Simulation summary

| compound | symmetry | system | functional | remark | result |
|---|---|---|---|---|---|
| GaB2P3 | P3m1 | +1.6% biaxial strain in the (0001) plane | DFT (r2SCAN) | - | minimum optical phonon frequency ω_min at the Γ point (imaginary modes negative) 116.1 cm-1; lattice thermal conductivity (κxx + κyy + κzz)/3 at 300 K 59.58 W/(m K); 300 K lattice thermal conductivity (LTC) transverse to the c axis 66.72 W/(m K); lattice thermal conductivity parallel to c (300 K) 45.31 W/(m K); isotopically pure lattice thermal conductivity κ_pure at 300 K, averaged over x, y and z 63.85 W/(m K) |
| monoclinic Al4 Ga1 In1 N6 | #8 | - | PET-OMAD-S (machine-learned potential) | - | polycrystalline longitudinal sound velocity 8.262 km s⁻¹; polycrystalline shear wave velocity 4.634 km s⁻¹; elastic Debye temperature θD 683.3 K |
| tetragonal ordered AgGa₀.₅Al₀.₅Se₂ | #121 | - | rMS-RPBEl | - | volume 25.3 Å3/atom |
| D022 Pd₃In | - | at p = 5 GPa | vdW-DF2 | without LO-TO splitting | top zone-centre optical mode 181 cm-1 |
| CsNaS2 | Imm2 | - | hybrid DFT (HSE06) | - | density 2.389 g/cc; mean nearest-neighbor separation 2.611 Å; cell length a 4.572 Å; lattice parameter b 7.577 Å; c-axis length 8.831 Å; mean distance d_avg of the 6 nearest atoms from the Na site 3.177 Å |
| trigonal ordered Pb₂SnSe₀.₅Te₂.₅ | #156 | - | mBEEF | - | volume 32.7 Å3/atom |
| monoclinic Ca1 Hf1 Na2 Te4 | #10 | biaxial ε∥ = -2.4%, (001) plane | hybrid DFT (HSE06) | - | volume 29.7 Å3/atom |
| orthorhombic In1 O1 Ti3 | #65 | - | MACE-MPA-0 (machine-learned potential) | - | bulk modulus B0 113 GPa |
| orthorhombic Ge1 O4 Ti1 | #65 | - | DFT-PBEsol | - | calculated bandgap 1.21 eV |
| tetragonal Bi2 Mg1 Na2 Sr1 | #115 | - | hybrid DFT (HSE06) | - | calculated direct band gap 0.672 eV |
| tetragonal ordered CdS₀.₆Se₀.₄ | #119 | uniaxial strain ε = -2% along [001] | DFT-PBEsol | - | minimum optical phonon frequency ω_min at the Γ point (imaginary modes negative) 35.69 cm-1 |
| rhombohedral ordered Ga₀.₅Al₀.₅BN₂ | #160 | at p = 20 GPa | DFT (r2SCAN) | - | cell length a 2.794 Å; c-axis length 27.83 Å; density 4.616 g/cc; mean nearest-neighbor separation 1.633 Å; minimum first-shell distance around Ga 1.825 Å; longest center-to-vertex distance in the Ga coordination polyhedron 1.891 Å |
| CsKBiF6 | P3m1 | - | SevenNet-0 (machine-learned potential) | - | formation enthalpy -2.46 eV atom⁻¹ |
| monoclinic P2 Pt1 Sr1 | #10 | at the lattice parameters of SrPtAs₂ | DFT-PBEsol | - | N(E) within ~0.2 eV of EF 0.156 states/eV per atom; avg. Fermi velocity vF 4.673 10⁵ m/s |
| cubic Ag1 Au1 Ti6 | #200 | - | DFT (r2SCAN) | - | N(E) within ~0.4 eV of EF 1.078 states/eV per atom; highest Gamma-point phonon wavenumber of the calculated cell 307.6 cm-1; energy of mixing ΔE_mix (reference states: Ti₃Au and Ti₃Ag, both in space group Pm3̄n) 1.635 meV per atom |
| Zr3Sc3Ru2Pd4 | I4/mmm | +1.6% biaxial strain in the (110) plane, other dimensions held | SevenNet-l3i5 (machine-learned potential) | - | minimum optical phonon frequency ω_min at the Γ point (imaginary modes negative) -33.76 cm-1 |
| tetragonal Ca4 Ga5 O13 Sc1 | #82 | - | DFT-PBEsol | doubtful: the cell and its end members may not have kept one structure | energy of mixing ΔE_mix (reference states: Ca₄Sc₆O₁₃ and Ca₄Ga₆O₁₃, both in space group I4̄3m) -5.017 meV per atom |
| rhombohedral ordered Cd₀.₄Hg₀.₄Zn₀.₂Se | #160 | - | HSEsol | - | calculated bandgap 0.55 eV |
| rhombohedral ordered Ba₀.₅Ca₀.₅S | #166 | at the lattice parameters of SrCaS₂ | HSE06+BSE | - | refractive index at λ = 589 nm from the Bethe–Salpeter equation 2.519 |
| rhombohedral Mg3 O8 Sb2 | #166 | - | TASK | - | calculated direct band gap 2.911 eV |
| orthorhombic ordered K₀.₅Na₀.₅Mg₀.₂₅Zn₀.₇₅P | #42 | uniaxial strain ε = +1% along [100] | MACE-MPA-0 (machine-learned potential) | without LO-TO splitting | top zone-centre optical mode 311 cm-1 |
| Y4ZrCu | P4/mmm | - | DFT (r2SCAN) | - | density 5.146 g/cc; mean nearest-neighbor separation 3.159 Å; cell length a 3.451 Å; c-axis length 13.83 Å; average Y-site bond length (first coordination sphere) 3.395 Å |
| tetragonal Ag1 Ga2 Ge1 | #123 | - | DFT-PBEsol | doubtful | avg. Fermi velocity vF 11.33 10⁵ m/s |
| ZrSn3S4Se4 | P3m1 | - | DD-r2SCANH | - | calculated bandgap 1.21 eV |
| monoclinic Na2 Pb2 Se3 | #12 | - | BLYP | - | calculated direct band gap 1.516 eV |
| SiBr2Cl | C2/m | at 0.5 GPa | DFT (LDA) | without LO-TO splitting | top zone-centre optical mode 592 cm-1 |
| trigonal Ca3 Ga3 Ge2 O14 Sb1 | #150 | - | DFT (r2SCAN) | doubtful | hole effective mass (harmonic mean over directions) 4.443 m0 |
| MgHg4SeTe4 | Imm2 | - | DFT-PBEsol | - | bulk modulus B0 42 GPa |
| K2TlTaSe4 | I-42m | - | DFT (r2SCAN) | - | εs 12.4 |
| Cd3Zn2Se3STe | Cm | +2% uniaxial strain along [010] | DFT-PBEsol | without LO-TO splitting | top zone-centre optical mode 298 cm-1 |
| hexagonal Ba1 Cu1 Pt1 | #187 | - | PET-MAD-S 1.6 (machine-learned potential) | - | volume 24.3 Å3/atom |
| ZrWCoSi2 | I-4m2 | +3% biaxial strain in the (110) plane | hybrid DFT (HSE06) | - | volume 16.1 Å3/atom |